* scandium aluminate (R-3c, no. 167): MACE-MPA-0+D3(BJ) (machine-learned potential) (remark: doubtful: the cell is unstable against strain in DFT) elastic constant C11 197.3 GPa, elastic constant C12 393.9 GPa, elastic constant C13 95.40 GPa, elastic constant C33 302.5 GPa, elastic constant C44 94.17 GPa